With ωB97X-D3(BJ), we obtain for the transition state for gas-phase addition of H₂S to RuOF₄ to form Ru(OH)(SH)F₄ (triplet path) (remark: spin-contaminated) an interatomic distance R(H-S) of the cleaving bond of 1.53 angstrom, an order of the breaking hydrogen-sulfur bond from Mayer analysis of 0.60, a Ru···S separation in the nascent bond of 2.48 angstrom, a Ru–S Mayer bond order (forming bond) of 0.71, a H···O separation in the nascent bond of 1.29 angstrom and a H–O Mayer bond order (forming bond) of 0.33.